Computed values

## pristine m-HfO2(001), ordered monolayer of the sulfonic acid C10H5F17O3S (R-SO3H → RSO3* + H*, R = 1H,1H,2H,2H-perfluorodecyl, H* on a surface anion)
r2SCAN+rVV10 on rev-vdW-DF2 geometries results
remark: this kind of calculation missed its lab check; at one density or more, includes a rearrangement of the surface
most favourable monolayer density in terms of energy per molecule (of 1.9, 2.53 and 3.79): 1.90 molecules/nm²

## oxygen vacancy (V_O) in the vicinity of the β-Ga2O3(-201)/amorphous SiO2 interface, 0.4 Å into the amorphous SiO2 from interface 2, at a site bonded to 2 Ga + 1 Si
HSE results
remark: one site in one model; this method missed its lab check; includes rebonding
vertical level above valence band of β-Ga2O3 (charge +1 to 0): 4.67 eV
E_rel (q: +1 → 0, after the vertical transition): 1.03 eV
vertical level above valence band of β-Ga2O3 (charge 0 to +1): 2.00 eV
E_rel (q: 0 → +1, after the vertical transition): 1.64 eV
ΔQ (+1/0): 6.5 amu^½ Å

## α-cristobalite SiO2(101) with 4.9 single silanols per nm², band of the O-H stretch of hydrogen-bonded OH bonded to Si (one mode per cell) at the reacting site after the step O-HfCl3* + H2O2 → O-HfCl2(OOH)* + HCl (earlier: HfCl4 binds at O-H and loses Cl as HCl), 1.6 nm² cell
HSE06-D3(BJ) results
remark: the product may have lower forms
average length of the stretching bonds: 0.969 Å

## RuCl adsorbate on the Al/Ru-terminated RuAl(110) facet
rev-vdW-DF2 results
shortest Ru-Ru bond length at the adsorbate/surface interface: 2.34 Å
minimum bond length from adsorbed-species ruthenium to surface aluminum: 2.63 Å
ruthenium–chlorine bond length in the adsorbate: 2.23 Å

## gallium mononitride, defect pair of a phosphorus-for-nitrogen substitution and fluorine at an interstitial site, net spin 1 μB at charge 0 and 0 μB at charge -1
DD-r2SCAN results
remark: one charge is never the lowest (negative U); from an extrapolated curve; such barriers missed their lab check, and real ones can be far lower
ΔEb for hole capture, q = -1 (classical, from potential energy curves along the configuration coordinate): 0.26 eV

## amorphous Si3N4 surface terminated with 4.3 NH2 and 4.3 NH per nm², etch step (*N)2(*NH)SiF + HF(g) + NH3(g) → (*N)(*NH)SiF2 + *NH + NH3(g) (HF breaking the Si-N back bond (to *N), with NH3 as the proton's relay), at the Si that starts bonded to F at 1.61, N at 1.70, N at 1.78 and N at 1.82 Å, whose 1.78 Å bond breaks, 1.16 nm² cell
r2SCAN+rVV10 results
remark: one patch of a glass that a learned potential made; one site of one small amorphous model; the surface is metastable, as it has a lower form
ZPVE correction to ΔE_coads of the two molecules in the pre-reaction state: 0.15 eV

## ordered Ga0.5Al0.5Sb (space group P-4m2), oxygen-for-antimony substitution, an ordered alloy
HSE results
remark: spin-orbit coupling matters here, and is left out; this method missed its lab check
transition level ε(+1/-1) measured from the VBM: 0.63 eV
transition level ε(+1/-1) measured down from the CBM: 0.47 eV

## diamond-cubic Ge (space group Fd-3m), S on Ge's site next to interstitial O, in its lowest form at each charge
r²SCAN results
remark: one charge would lose its carrier to a band
transition level ε(+2/+1) measured from the VBM: 0.00 eV
pressure dependence of the (+2/+1) level above EV, d(ET − EV)/dP: 9 meV/GPa
pressure coefficient of the energy separation from the (+2/+1) level up to the CBM: 37 meV/GPa

## MoP(PF3)3* → Mo(PF3)3* + P* on the Mo/N-terminated β-Mo2N(001) surface
rev-vdW-DF2 results
remark: this method puts whole depositions too far uphill
reaction energy relative to isolated adsorbed species, without coadsorbate interactions: 0.12 eV

## amorphous In-Ga-Zn oxide (In:Ga:Zn = 4:1:1), O atom (neighbours In at 2.19 Å (which has 5 O), In at 2.25 Å (5 O), In at 2.29 Å (5 O), In at 2.32 Å (6 O); 1.68 Å from the defect) at an O vacancy (charge +2; the missing O was bonded to 4 In; nearest metals In at 2.0 Å, In at 2.3 Å, In at 2.5 Å, In at 2.6 Å and In at 3.1 Å), 1 eV broadening, energy scale calibrated to ZnO's measured peak
r2SCAN with half a core hole results
remark: such values missed their lab check; a learned potential made the glass; includes a lasting rearrangement of the glass
photon energy at which the O K-edge absorption cross section first reaches 0.25 Mb: 531.08 eV
O K-edge XAS centroid (528–548 eV): 537.96 eV
O K-edge NEXAFS peak position (1st of 3): 533.5 eV
O K-edge absorption peak energy (2nd of 3 peaks): 538.5 eV
O K-edge XANES peak position (peak 3 of 3): 543.3 eV

## HF2⁻ attack on a SiH2(GeH3)-GeH3 cluster representing SiGe with Si–Ge bond rupture in aqueous medium, 2 further explicit waters, etchant at 1 mol/L, associative path
r2SCAN-D4/SMD//B3LYP-D4 results
remark: this method missed its lab check; no saddle was found, so a constrained structure stands in for it
Gibbs free energy of TS2 (Si–Ge bond cleavage) relative to the separated reactants at 25 °C: 81.6 kJ mol⁻¹

## Mn at the Σ13 (510)[001] symmetric tilt grain boundary in bcc Mo, 1.32 solute atoms per nm²
r²SCAN results
remark: this method missed its lab check
E_seg at the most stable site (reference: most stable site in bulk Mo, negative = bound): -0.41 eV

## beta-Ga2O3 (space group C2/m), Hf on Ga's site next to Li on Ga's site, in its lowest form at each charge
HSEsol results
remark: not checked against measurements
trace of the relaxation volume tensor for q = -1, EF at the VBM: 10.0 Å3
relaxation volume ΔV_rel of the -1 charge state, Fermi energy at the conduction band edge: 2.9 Å3
strain derivative of the defect formation energy, dE_f/dε, for biaxial tension in the (001) plane, q = -1, EF at the VBM: -141 meV/%
formation energy strain slope, uniaxial tension ∥ [100], q = -1, EF − E_VBM = 0: -38 meV/%

## glassy Si2N2O, reaction Si-N + H2S → Si-SH + H-N of one molecule with one Si-N bond, at one 1.69 Å bond picked as typical, with the attacked Si bonded to 3 N and 1 O, and the leaving N to 3 Si at angles of 121° and 139° to the bond
r2SCAN on r2SCAN+rVV10 geometries results
remark: not checked against measurements; a learned potential made the glass; other bonds change too
pre-reactive complex energy relative to the separated reactants (free molecule and empty glass): 3.24 eV

## Be-doped AlSb (F-43m, 5.4×10²⁰ cm⁻³, 3.12% of Al sites substituted), periodic array of neutral dopants, at the undoped r2SCAN+rVV10 lattice, no spin-orbit coupling
TASK on r2SCAN geometries results
remark: the same calculation in HSE06 missed its lab check
computed change in Eg on adding as many holes to the undoped host in jellium: 0.019 eV
m*_opt (undoped host + jellium, same hole concentration): 0.410 m_e
ħω_p (unscreened, undoped host with jellium background, equal hole density): 1.34 eV

## Al3Sc (space group Pm-3m), randomly placed Cl atoms on Al sites, 2.9 per 100 lattice sites, or 4% of the Al sites, atoms at rest, averaged over directions
r2SCAN + Kubo-Greenwood on PBEsol geometries results
residual resistivity ρ0: 48.8 micro-ohm cm
residual resistivity per unit defect concentration: 17 μΩ cm per % of sites

## amorphous In-Zn mixed oxide with a molar In-to-Zn ratio of 2:1, O atom (bonded to 3 In and 1 Zn at 2.01 to 2.22 Å), defect-free, quenched sample 5
r²SCAN results
remark: such values missed their lab check; a learned potential made the glass; the sign means little, as η is near 1
¹⁷O quadrupole coupling constant (C_Q): -1.84 MHz
asymmetry parameter η of the electric field gradient tensor: 0.93

## amorphous In-Ga oxide (In:Ga = 1:2), Ga atom (bonded to 5 O; 3.10 Å from the defect) at interstitial H (charge +1; as a hydroxyl; nearest metals Ga at 2.6 Å, Ga at 2.6 Å, Ga at 2.7 Å, Ga at 3.1 Å and In at 3.3 Å)
r²SCAN results
remark: not checked against measurements; a learned potential made the glass; includes a lasting rearrangement of the glass; without the cell's charged background, about 0.2 eV higher per unit of positive charge; with the core hole its sign may differ
initial-state Ga 1s core-level shift (CLS) from the mean Ga binding energy in the defect-free film: 0.20 eV
initial-state ΔBE(Ga 1s) vs. the same atom without the defect: 0.17 eV

## Ge–O bond cleavage in Ge(OH)3-OSiH3 (a cluster model of SiGe oxide) by aqueous HF2⁻, no further explicit waters, etchant at 1 mol/L, associative path
DLPNO-CCSD(T)/CBS//B3LYP-D4 plus ωB97M-V/SMD solvation results
remark: this method missed its lab check; with so few waters the separated reactants lie too high, so the etchant seems too reactive
free energy of the pre-reaction complex with respect to the isolated reactants at 25 °C: -3.3 kJ mol⁻¹
ΔG of TS1 for Ge-F bond formation at 25 °C with respect to the separate reactants: 7.3 kJ mol⁻¹
Gibbs free energy change for forming the intermediate adduct from the separated reactants at 25 °C: 2.2 kJ mol⁻¹
relative Gibbs energy of TS2 (Ge-O cleavage and H transfer, 25 °C, separated reactants = 0): 28.3 kJ mol⁻¹
Gibbs free energy change from the separated reactants to the product complex at 25 °C: -19.1 kJ mol⁻¹

## gas-phase ligand exchange Ir(CH2CHCHCH2)Cp + Al(CH3)3 → Ir(CH2CHCHCH2)(CH3) + Al(CH3)2Cp
r2SCAN-D4//ωB97X-D3(BJ) results
remark: not checked against measurements
298 K reaction enthalpy: 161.9 kJ mol⁻¹

## indium gallium zinc oxide (space group P2/m), defect pair of an aluminum-for-gallium substitution and a lithium-for-zinc substitution, with its cations ordered, net spin 2 μB at charge +1 and 1 μB at charge 0
DD-r2SCAN results
remark: the pair isn't bound at some charges; such values missed their lab check
accepting-mode phonon energy ħΩ for charge state +1, along the +1/0 configuration coordinate: 30 meV
reorganisation energy λ for q = 0, starting at the q = +1 equilibrium geometry: 1.34 eV
SHR in charge state 0, from the geometry of charge state +1: 36
accepting-mode phonon energy ħΩ for charge state 0, along the +1/0 configuration coordinate: 34 meV
emission linewidth at 0 K for electron capture by the +1 charge state: 0.54 eV

## Se replacing a dangling-bond N atom whose three back-bonds go to Ga, near the Si3N4/Al0.25Ga0.75N interface on the polar faces of Al0.25Ga0.75N, 1.0 Å into the Al0.25Ga0.75N from interface 2, the N face, (000-1), of Al0.25Ga0.75N against Si3N4
r²SCAN results
remark: one site in one model; the same calculation in HSE06 missed its lab check
(+2/+1) charge transition level above the VBM of Al0.25Ga0.75N: 0.40 eV
(+1/0) charge transition level above the VBM of Al0.25Ga0.75N: 0.78 eV

## triniobium aluminide (space group Pm-3n), suspended (111)-oriented film, 0.49 nm in thickness,, 7 atomic layers, both faces Al-terminated, 300 K, current along [10-1]
r²SCAN results
remark: not checked against measurements
Sharvin conductance per unit width with EF shifted by -0.2 eV: 4.27 G₀/nm
Sharvin conductance per unit width with EF shifted by -0.1 eV: 3.87 G₀/nm
Sharvin conductance per unit width with EF shifted by +0.1 eV: 2.04 G₀/nm
Sharvin conductance per unit width with EF shifted by +0.2 eV: 2.36 G₀/nm

## a shorted capacitor of wurtzite Al0.67Sc0.33N (0001) between W(110) electrodes, 8 cation planes thick, ordered alloy with zigzag chains of the rarer cation, bcc W strained to fit the film, abrupt single-domain model, with 1 N added for each outermost cation at its top interface, polarized toward the top interface, planes counted from the interface that the polarization points away from
r2SCAN+rVV10 results
remark: not checked against measurements
layer-resolved density of states at EF for cation layer 1: 0.046 per eV per cation
layer-resolved density of states at EF for cation layer 2: 0.0044 per eV per cation
layer-resolved density of states at EF for cation layer 3: 0.00052 per eV per cation
layer-resolved density of states at EF for cation layer 4: 6.9e-05 per eV per cation
layer-resolved density of states at EF for cation layer 5: 5.3e-05 per eV per cation
layer-resolved density of states at EF for cation layer 6: 0.00036 per eV per cation

## reaction Ti(C6H6)2* → Ti(cyclo[CCHCHCHCHCH])(C6H6)* + H* on Si-terminated C54-TiSi2(111) precovered with 7.7 CH3 per nm², 1.82 nm² cell
RPBE//rev-vdW-DF2 results
remark: the surface itself rearranges; the layer rearranges into a higher form than its reference, and a lower one may exist; the barrier may be too low, as DFT didn't follow the whole path; it binds differently on the clean surface
transition-state destabilisation relative to the clean surface, both energies referenced to the gas (positive = less stable): 3.69 eV

## bilayer WSi2N4 in the parallel AbBcBbA BcCaCcB configuration, at +2% biaxial strain, sites lettered from the bottom, anions in capitals
rev-vdW-DF2 results
remark: not checked against measurements
computed band gap Eg: 1.41 eV

## initially clean TiN(100) surface with H added to a coverage of 11.2 × 10¹⁴ cm⁻², recoil ejection of NH3 from the surface, kick along the outward normal to the group NH3 as a whole, which has 1 N-Ti bond to the surface and whose N lies 0.49 Å below the highest atom, 0.71 nm² cell at 0 K, one trajectory after a recoil of 1.129 eV
r2SCAN molecular dynamics results
remark: may be off, as the trajectory didn't conserve energy well
restoring force on the NH3 group at t = 16.3 fs: 0.84 eV/Å
restoring force on the NH3 group at t = 34.3 fs: 0.52 eV/Å
restoring force on the NH3 group at t = 61.3 fs: 0.19 eV/Å
restoring force on the NH3 group at t = 92.8 fs: 0.07 eV/Å
restoring force on the NH3 group at t = 127.3 fs: 0.03 eV/Å

## CH3CH2I(ads) on I-precovered Rh(111) with an I areal density of 5.0 × 10^14 cm⁻², 1.01 nm² cell
optB88-vdW//rev-vdW-DF2 results
remark: the same calculation in rev-vdW-DF2 missed its lab check on clean surfaces
ΔE_ads (negative for stable adsorption): -0.62 eV
ΔΔE_ads vs. clean surface (positive = weaker binding): 0.70 eV

## hydroxylated anatase TiO2(001) slab with 4.7 terminally bound OH per nm² of surface, surface O atom (bonded to H and 2 Ti; donating an H bond to O; 1.2 Å below the adsorbate-free surface's top heavy atom; one of 2 alike) beside the adsorbed product of the step O-H* + Zr(NMe2)4 → O-Zr(NMe2)3* + HNMe2, coverage 0.78 per nm²
r2SCAN+rVV10 results
remark: the real surface's full reconstruction is left out; the product may have lower forms
bonded O–H distance: 0.97 Å
min. O-Ti bond distance: 1.91 Å
longest O-Ti bond distance: 2.36 Å
d(H···O) of the donated H-bond: 1.84 Å

## hafnium(IV) carbide (space group Fm-3m), Pd dissolved, rich limits set by the pure elements or spontaneous vacancies, ignoring other compounds
optB86b-vdW on r2SCAN geometries results
remark: the same calculation in r2SCAN missed its lab check
equilibrium activation energy Q for diffusion via C vacancies in the Hf-rich limit, measured from its lowest-energy site: 3.44 eV
Q (V_C mechanism, equilibrium, C-rich, from the most stable site): 5.57 eV

## zinc-blende ZnS(110), with one H2S for each top Zn, a third of them split into SH and H, band of the S-H stretch of weakly hydrogen-bonded SH2 bonded to Zn (the 2nd highest in wavenumber of 4 such; one mode per cell), 1.2 nm² cell
GGA-PBEsol results
harmonic frequency: 2273 cm⁻¹

## gas-phase reaction In(triaz) → In + triaz, triaz: 1,3-diisopropyltriazenido
a collision-limit estimate on CCSD(T)//PBE0-D3(BJ) results
remark: not checked against measurements; spin-orbit coupling is treated only roughly; the program warned about an electronic state
log10 of an upper bound on the high-pressure rate constant in s⁻¹ at 200 °C: -17.0
log10 of an upper bound on the high-pressure rate constant in s⁻¹ at 300 °C: -11.1
log10 of an upper bound on the high-pressure rate constant in s⁻¹ at 400 °C: -7.0